Computed values

At the PBEsol level, the Rh₅Cu(010) surface (C2/m, no. 12) (7.5 Å film) shows a DOS near EF (about ±0.2 eV) of 1.748 states/eV per atom.